Relaxed structures from a DFT study of interstitial Ga near the interface of amorphous Al2O3 on amorphous InGa3Zn2O8

They can include metastable forms and reference structures, such as a clean host or a free molecule. Learned potentials proposed many of the starting structures, and made any amorphous part.

A periodic cell (Al104Ga61In20O316Zn40, charge +2, net moment 1 μB), relaxed in HSE06:
541
Lattice="11 11 0 -11 11 0 0 0 25.3497" pbc="T T T"
O -3.127 9.359 0.221
O 7.881 9.359 0.201
Ga -2.622 15.034 0.212
Ga -2.654 3.943 0.274
O 0.278 9.88 0.296
O 0.277 20.914 0.276
In 2.535 3.896 0.403
In 2.551 14.93 0.428
Zn 7.512 11.299 0.639
O -5.383 7.176 0.702
O 5.615 7.183 0.682
Zn -3.459 11.306 0.741
Zn -7.4 11.692 0.7
Zn 3.564 11.684 0.666
Ga -1.418 9.073 0.931
Ga -1.41 20.11 0.934
Ga 3.447 7.335 0.978
Ga -5.466 16.231 0.969
Ga 5.547 16.243 0.955
Ga 3.446 18.353 0.987
O -2.046 5.504 1.12
O 3.683 5.466 1.118
O 3.69 16.485 1.142
O -2.041 16.56 1.137
O 1.52 7.709 1.182
O -5.192 14.18 1.19
O 5.789 14.203 1.201
In -0.004 17.207 1.244
O 1.513 18.73 1.17
In -0.009 6.194 1.251
O -2.028 13.917 1.549
O -1.994 2.867 1.617
Zn -0.079 13.88 1.622
Zn -0.049 2.896 1.682
O -7.717 10.114 1.74
O 3.278 10.127 1.745
O 0.311 12 1.716
O -8.011 13.314 1.685
O 2.935 13.309 1.659
O 0.359 1.008 1.75
Zn -9.564 9.712 1.896
Zn 1.445 9.666 1.9
O -2.028 10.54 2.144
O 8.981 10.558 2.128
O -4.731 11.351 2.209
O 6.285 11.356 2.163
O 0.759 4.497 2.348
O -1.125 7.792 2.329
O 0.758 15.475 2.307
O -1.113 18.823 2.314
Ga -4.963 13.101 2.62
Ga 6.047 13.094 2.606
O -7.059 7.825 2.749
O 3.942 7.821 2.744
O -5 5.517 2.788
Zn -2.699 6.397 2.772
O -5.014 16.521 2.79
Zn -2.684 17.445 2.775
O -3.749 7.999 3.094
O 7.244 8.021 3.076
Ga -0.714 11.386 3.132
Ga 10.28 11.398 3.135
Zn -2.289 3.633 3.325
Ga -5.383 7.29 3.327
Ga 5.619 7.3 3.327
Zn -2.321 14.681 3.259
Ga 2.821 13.024 3.449
Ga -7.148 9.879 3.454
Ga 3.855 9.892 3.453
In -3.718 10.002 3.483
In 7.286 10.027 3.452
Ga -8.172 13.029 3.467
O 0.371 9.845 3.592
O 0.372 20.857 3.591
O 4.649 13.539 3.843
O 0.945 17.729 3.845
O 0.946 6.744 3.895
O 7.272 13.427 3.941
O -3.707 13.453 3.916
O -6.346 13.552 3.864
Zn -6.228 15.589 3.918
Zn 4.778 15.576 3.901
Ga -0.297 8.088 3.967
Ga -0.278 19.094 3.954
Ga 1.267 4.835 4.088
O -8.125 11.362 4.133
O 2.865 11.365 4.133
Ga 1.261 15.819 4.057
O -1.008 1.854 4.28
O -2.307 5.23 4.306
Zn 2.804 7.148 4.281
O -1.002 12.846 4.265
O -2.307 16.249 4.287
Zn 2.8 18.134 4.278
O -5.584 9.745 4.394
O 5.425 9.765 4.382
O 1.761 2.969 4.582
O 1.752 13.961 4.563
O 3.098 16.21 4.646
O 3.103 5.228 4.672
O -2.379 10.681 4.947
O 8.624 10.673 4.941
O -8.055 8.913 5.002
O 2.967 8.923 5.006
O -5.872 7.209 5.143
Zn -9.396 10.349 5.115
Zn 1.605 10.336 5.116
O 5.156 7.221 5.15
Ga -2.702 12.525 5.196
Ga 8.295 12.509 5.223
O -0.972 8.033 5.641
Ga 5.468 13.444 5.556
Ga -5.542 13.459 5.574
O 5.896 15.249 5.614
O -5.102 15.259 5.621
O -0.962 19.021 5.622
O 0.52 4.71 5.825
O 0.518 15.706 5.798
Zn -0.313 2.926 5.877
Zn -0.31 13.919 5.853
Ga -6.406 8.837 5.96
Ga 4.621 8.852 5.959
O -4.368 12.162 6.101
O 6.635 12.156 6.128
In -3.207 4.982 6.205
In -3.199 15.985 6.183
Zn 4.8 5.869 6.422
Zn 4.796 16.849 6.406
O -2.257 2.856 6.497
In 2.428 3.87 6.53
O -2.26 13.865 6.481
In 2.429 14.862 6.504
Zn -0.258 6.345 6.595
Zn -0.255 17.336 6.583
In -1.897 9.579 6.698
In 9.096 9.557 6.69
O 0.608 10.301 6.712
O -6.971 13.441 6.746
O 4.032 13.434 6.73
O 0.595 21.303 6.702
O -6.479 10.432 6.98
O 4.534 10.436 6.991
O -3.913 9.177 7.233
O 7.08 9.162 7.229
Ga -4.71 10.815 7.354
Ga 6.305 10.81 7.388
O 0.946 13.484 7.44
O 0.946 2.487 7.453
O -1.828 5.735 7.462
O 1.302 7.073 7.517
O -1.825 16.727 7.45
O 1.319 18.063 7.484
O -4.701 6.002 7.644
O 3.62 5.09 7.738
O 3.616 16.076 7.724
O -4.69 16.989 7.659
O -6.785 8.036 7.761
O 4.224 8.036 7.766
Ga 0.858 8.773 7.807
Zn -9.508 11.621 7.762
Zn 1.511 11.625 7.757
Ga 0.857 19.759 7.778
O -2.139 11.272 8.061
O 8.835 11.25 8.072
Ga 4.429 12.916 8.442
O -0.896 19.841 8.448
O -0.896 8.898 8.49
Ga -6.573 12.91 8.453
In -2.974 13.212 8.453
In 8.021 13.211 8.472
Zn 2.879 6.707 8.694
Ga -7.148 9.77 8.655
Ga 3.863 9.768 8.659
O -4.888 12.153 8.686
O 6.108 12.158 8.705
Zn 2.879 17.697 8.679
In -4.833 7.814 8.766
In 6.172 7.807 8.777
O -8.961 9.489 8.935
O -7.866 11.723 8.885
O 3.136 11.733 8.89
Ga 5.438 15.821 8.936
O 2.054 9.491 8.957
Ga -5.556 15.819 8.951
O -3.888 3.984 9.061
O -3.884 14.971 9.103
Ga 0.359 2.745 9.227
Zn -2.221 5.121 9.226
Ga 0.361 13.733 9.215
Zn -2.242 16.137 9.216
O -1.369 3.21 9.515
O -1.364 14.21 9.505
O -5.542 9.678 9.631
O 5.472 9.684 9.634
O 0.244 0.873 9.691
O 0.251 11.868 9.702
O -6.52 14.286 9.657
O 4.477 14.289 9.654
O 1.612 3.95 9.84
Ga -1.402 10.912 9.757
Ga 9.582 10.942 9.77
O 1.61 14.936 9.841
O -6.149 6.287 9.946
Ga -1.514 7.898 9.901
Ga -1.503 18.89 9.886
O 4.869 6.292 9.961
O -3.226 7.285 9.957
O -3.214 18.268 9.958
O -0.907 6.24 10.33
O -0.909 17.227 10.334
Zn -9.094 11.039 10.357
Zn 1.923 11.049 10.372
Zn -4.72 11.224 10.549
Zn 6.276 11.241 10.57
O -2.784 11.977 10.552
O 8.207 12 10.561
O 2.177 6.906 10.67
O 2.166 17.89 10.662
Ga 3.075 3.335 10.836
Ga 3.079 14.33 10.839
O -1.215 20.463 10.95
O -1.224 9.453 10.988
In 0.755 5.421 11.162
In 0.752 16.399 11.156
O -8.051 9.806 11.363
O 2.963 9.825 11.39
O -8.572 12.749 11.544
In -1.876 2.596 11.649
O 2.431 12.756 11.573
In -1.886 13.596 11.6
Zn -3.224 6.285 11.719
Zn -3.187 17.302 11.747
Ga 4.377 17.368 11.733
Ga 4.4 6.374 11.751
Ga 2.213 8.289 11.927
Ga 2.188 19.281 11.913
O -0.044 3.563 11.972
O 3.56 4.658 12.042
O -5.715 12.013 12.041
O -0.029 14.493 11.97
O -2.816 4.446 12.145
O 5.318 12.03 12.078
O 3.533 15.657 12.053
O -2.754 15.455 12.185
O -4.973 6.902 12.394
O 6.052 6.896 12.417
Zn -7.354 11.151 12.544
Zn 3.679 11.167 12.567
O -0.707 1.126 12.823
Ga 1.08 1.538 12.841
Ga -1.148 8.996 12.81
O -0.716 12.101 12.848
Ga -1.161 20.076 12.784
Ga 1.081 12.543 12.872
O -2.53 18.847 12.941
O 3.5 7.474 13.014
O -2.531 7.79 12.951
O 0.63 8.291 12.995
O 3.476 18.46 12.998
O 0.606 19.284 12.974
O 0.664 5.627 13.284
O 0.587 16.599 13.275
Ga -4.879 12.876 13.377
Ga 6.183 12.866 13.425
Ga -4.283 8.217 13.521
Ga 6.715 8.249 13.522
O -3.026 13.05 13.531
O -9.05 11.058 13.558
O 1.982 11.089 13.584
O 8.025 13.116 13.621
Al 0.067 4.046 13.689
O -4.995 14.678 13.694
O 5.99 14.673 13.705
Al 0.021 15.009 13.671
Al -3.173 4.087 13.838
Zn 4.124 4.178 13.78
O -4.43 10.021 13.762
O 6.547 10.036 13.794
Zn 4.132 15.179 13.788
Al -3.168 15.063 13.852
O 1.304 2.855 14.068
O 1.241 13.844 14.135
Al 0.732 7.028 14.281
O 9.718 10.037 14.343
Al 0.7 18.014 14.252
O -1.303 9.959 14.383
Ga -1.776 11.785 14.362
O -1.445 4.034 14.592
Ga 9.44 11.97 14.564
O -1.45 14.891 14.632
O -3.489 5.603 14.798
Al -7.261 7.498 14.826
O -3.449 16.576 14.825
Al 3.757 7.508 14.855
O 4.237 5.721 15.042
O -5.209 7.617 15.095
O 5.824 7.616 15.109
O -7.635 9.29 15.113
O 3.393 9.307 15.141
O -5.514 12.363 15.091
O 5.528 12.364 15.136
O 4.218 16.718 15.059
Al -8.996 10.47 15.197
Al 2.054 10.506 15.218
O 2.111 6.791 15.29
O -0.646 7.273 15.317
Al -4.581 10.835 15.283
Al 6.492 10.846 15.328
O 2.086 17.782 15.26
O -0.681 18.268 15.28
O 3.318 3.444 15.495
O 3.311 14.452 15.538
Al -5.099 5.793 15.641
Al -5.087 16.802 15.626
Al -2.214 6.492 15.74
Al 1.472 2.519 15.844
O -2.963 11.401 15.825
Al -2.233 17.517 15.791
Al -1.034 20.002 15.784
O -0.434 1.908 15.872
Al 2.575 5.129 15.897
Al -1.002 8.977 15.912
O 8.102 11.361 15.9
Al 1.558 13.575 15.891
Al 2.575 16.161 15.934
O 0.886 4.284 16.108
O -2.683 8.229 16.098
O 0.688 9.701 16.073
O -8.687 11.967 16.055
O 2.37 12.001 16.093
O -2.669 19.261 16.12
O 0.636 20.667 16.08
O -0.262 12.936 16.229
Al -6.189 13.713 16.16
Al 4.833 13.704 16.189
O 0.888 15.324 16.194
Al -1.111 3.572 16.387
Al -1.063 14.604 16.428
O -5.243 9.807 16.518
O 5.78 9.81 16.539
O -5.134 15.133 16.482
O 5.865 15.132 16.496
Al -4.366 8.219 16.728
Al -6.91 9.353 16.749
Al 6.646 8.236 16.751
Al 4.117 9.363 16.781
O -2.824 2.86 16.934
O -1.943 5.179 16.926
O -2.809 13.88 16.947
O -6.879 7.647 17.027
O 4.133 7.647 17.026
O -1.904 16.199 16.972
O -4.231 6.383 17.166
O -4.177 17.391 17.155
Al -3.606 15.421 17.343
Al -3.598 4.4 17.356
Al -2.971 12.209 17.416
Al 8.076 12.202 17.475
O 2.724 5.308 17.635
O -8.087 10.184 17.634
O -6.605 12.944 17.645
O 2.946 10.219 17.66
O 4.436 12.957 17.698
O 2.715 16.338 17.678
O 1.635 2.541 17.807
Al 1.209 9.624 17.812
Al 1.148 20.602 17.826
Al -8.249 12.019 17.922
O 1.71 13.585 17.875
Al 2.817 12.058 17.955
O -0.685 9.088 18.148
Al 0.018 12.721 18.058
O -0.602 3.468 18.213
Al 1.268 4.347 18.241
Al 2.969 6.977 18.166
O 1.513 7.958 18.245
Al 2.978 18.004 18.192
O 1.489 18.923 18.235
O -4.37 11.623 18.312
O 6.652 11.617 18.338
O -1.546 11.71 18.346
O -0.619 14.443 18.293
Al 1.289 15.36 18.306
O -0.666 20.09 18.322
O -4.054 8.539 18.452
O 6.954 8.535 18.481
O 9.475 11.816 18.485
Al 0.024 1.816 18.561
O 0.218 5.743 18.562
O -10.007 11.218 18.616
O 0.978 11.259 18.599
O 0.19 16.699 18.756
Al -1.428 5.063 18.939
Al -3.653 6.824 18.92
Al -0.143 7.427 18.961
Al -1.477 16.058 18.977
Al -3.653 17.844 18.961
O -3.378 4.761 19.074
O -1.91 6.865 19.08
O -3.439 15.791 19.061
Al -0.13 18.441 19.051
Al -5.778 12.559 19.186
Al 5.271 12.567 19.243
Al -1.467 10.202 19.325
O -1.909 17.826 19.25
Al -4.524 10.062 19.352
Al 6.468 10.066 19.397
Al 9.564 10.284 19.409
O -6.163 9.358 19.64
O 4.795 9.357 19.614
O -7.485 11.942 19.656
O 3.455 11.972 19.705
O 3.556 6.82 19.801
O 3.571 17.858 19.827
O 1.965 4.274 20.045
O -4.952 6.402 20.053
O 6.038 6.444 20.084
O -4.944 13.904 20.142
O 1.989 15.327 20.111
O -2.957 10.073 20.223
O 8.05 10.13 20.243
O 6.117 13.866 20.188
O 0.569 1.916 20.271
O 0.383 12.995 20.36
Ga -1.538 13.426 20.374
Al -9.911 11.183 20.5
Al 1.051 11.191 20.463
Al -4.796 15.709 20.52
Al 6.277 15.661 20.517
Al -5.963 7.831 20.623
Al 4.997 7.854 20.627
O -8.77 9.8 20.604
O 2.159 9.766 20.567
O -5.205 11.444 20.608
O 5.758 11.433 20.607
O -1.099 4.736 20.667
O 0.272 7.493 20.691
Al -7.079 10.494 20.685
Al 3.865 10.48 20.672
O -1.411 15.307 20.686
O 0.462 18.496 20.733
Al 3.029 5.495 20.807
O -0.505 10.383 20.762
Al 3.118 16.523 20.846
O -0.458 21.375 20.834
Al 1.421 3.06 21.224
Al 1.419 14.118 21.251
O 4.465 4.6 21.381
O 4.497 15.568 21.375
Al 0.159 5.819 21.541
Al 1.826 8.161 21.516
Al -4.398 12.78 21.471
O -4.613 8.483 21.597
O 6.358 8.599 21.569
Al 6.699 12.713 21.573
Al 1.935 19.27 21.571
Al 0.43 16.986 21.718
O 1.909 6.264 21.928
O -7.241 8.315 21.895
O 3.679 8.271 21.869
Al -3.295 9.492 21.875
Al 7.656 9.66 21.906
O -3.701 4.903 22.028
O -2.655 13.044 21.953
O 8.374 13.392 21.972
Al -2.026 4.242 22.103
O -3.777 15.949 22.065
O 2.116 17.331 22.073
O -8.205 13.472 22.243
O -9.878 11.444 22.296
O 1.078 11.418 22.255
O 2.728 13.497 22.291
Al -2.045 15.721 22.27
O 0.524 3.989 22.392
O 0.523 15.188 22.36
O -6.972 10.972 22.496
O 3.97 10.965 22.485
O -1.14 17.254 22.537
Al -0.279 10.139 22.57
Al -0.28 21.267 22.631
O -1.789 8.989 22.669
Al -6.762 14.396 22.663
Al 4.232 14.391 22.668
O -1.114 5.948 22.826
O 9.162 9.182 22.757
O 7.076 11.159 22.776
O -5.256 13.468 22.847
O -3.853 10.943 22.902
O 5.709 13.463 22.867
O 0.918 8.829 23.03
Al 2.538 11.839 23.041
O 0.918 19.881 23.043
Al -8.406 11.858 23.055
Al -4.35 5.773 23.43
O -5.935 6.358 23.402
O 5.008 6.428 23.412
Al -6.702 7.882 23.488
Al 4.267 7.97 23.475
Al 5.435 10.845 23.516
Al -2.549 12.117 23.486
Al -4.435 16.815 23.477
Al -1.698 18.605 23.534
Al -1.663 7.434 23.552
Al -5.562 10.754 23.571
Al 8.777 12.769 23.587
O -1.648 3.61 23.947
O -0.988 11.367 23.861
O 10.087 11.599 23.926
O -1.681 15.034 23.899
O -3.34 7.107 24.03
O -3.348 18.128 23.998
Al 0.123 4 24.066
O 5.463 9.172 24.13
Al 0.091 14.956 24.055
O -5.553 9.103 24.168
O -6.87 14.474 24.419
O 4.106 14.498 24.427
O 2.959 8.064 24.645
O 2.961 19.019 24.629
O -8.821 11.573 24.707
O 2.125 11.562 24.691
O -4.286 4.599 24.826
Al 1.129 8.391 24.781
O -3.392 12.867 24.834
Al -5.216 13.571 24.772
Al 5.764 13.598 24.77
O -4.31 15.62 24.836
Al 1.139 19.424 24.782
O -5.816 11.851 24.919
O 5.165 11.874 24.922
O 7.581 12.948 24.887
O -0.64 18.707 24.945
O 0.981 5.188 25.009
O -0.65 7.701 24.98
O 0.443 13.543 24.986
O 0.971 16.127 25
O 0.628 2.643 25.091
Al -4.332 8.183 25.069
Al 6.646 8.213 25.051
Al 0.481 0.788 25.247
Al 0.413 11.718 25.217
